crystal, symmetry, system, method, remark, highest zone-center phonon [cm-1]
Hf2CrN3, Immm, +1.5% biaxial strain in the (001) plane, r²SCAN, without LO-TO splitting, 626